Simulation summary

At the DFT-r2SCAN level, K replacing Ba (K<sub>Ba</sub>) in orthorhombic Ba<sub>2</sub>TiRuO<sub>6</sub> in Cmmm, no. 65 (1 in 6) shows a ΔE<sub>sub</sub> of 3.28 eV.
According to r2SCAN+D3(BJ)-ATM, tetragonal Mg<sub>3</sub>Au<sub>2</sub>In(101) surface in P4/mmm, no. 123 (12.5 Å film) has an E<sub>vac</sub> − E<sub>F</sub> of 3.94 eV.
According to PBEsol+DMFT, Ni replacing Rh (Ni<sub>Rh</sub>) in tetragonal RhCo<sub>4</sub>Al<sub>5</sub> in P4/mmm, no. 123 (1 in 4) has a maximum long-time d-shell magnetic moment in the paramagnetic phase of 0.233 Bohr magnetons and a maximum short-time (τ = 0) d-shell moment of 1.330 Bohr magnetons.
According to PBEsol+D3(BJ), a (100) slab of CaMgBi (about 9 Å thick (on the ordered crystal's own axes)) has a computed bandgap energy of 0.00 eV.
According to DFT-PBEsol, Co substituting for Ni in PtNiCu2 in I4/mmm (1 in 8) (remark: doubtful) has a spin polarisation in the vicinity of the Fermi level of -16.27 % and a total magnetic moment per cell of 3.453 Bohr magnetons.
According to DFT-HSE06, rhombohedral InGa<sub>3</sub>P<sub>3</sub>As(11-20) surface in R3m, no. 160 (9.9 Å film) has a mean NN distance of 2.392 angstrom, a slab thickness between the outermost nuclei of 9.121 angstrom and a separation of the closest pair of atoms of 2.315 angstrom.
At the OFR2 level, rhombohedral BaNi<sub>2</sub>Ge in R-3m, no. 166 (remark: doubtful: it includes the strain energy of another functional's geometry) shows a ΔE<sub>f</sub> of -0.39 eV atom⁻¹.
According to DFT-r2SCAN, the (11-20) surface of LaPtPdIn in P-6m2 (9.2 Å film) has an E<sub>vac</sub> − E<sub>F</sub> of 3.62 eV.